First-principles data

HfO2 (amorphous, 6.7 surface OH per nm²), surface Hf atom (bonded to 6 O, and to N of the adsorbate; 3.0 Å below the adsorbate-free surface's top heavy atom) beside reacted Sn(NMe2)4 (turned into C8H25N4Sn (with H from the slab, on Hf and O)), surface coverage 0.84 nm⁻² by HSE06 ΔSCF on r²SCAN+rVV10 geometries (remark: its lab check passed, but had no case like this; one small patch, and a learned potential made the glass; other products may be lower; less sure for a transition metal in a compound) => Hf 4f7/2 binding energy shift relative to the substrate peak 0.45 eV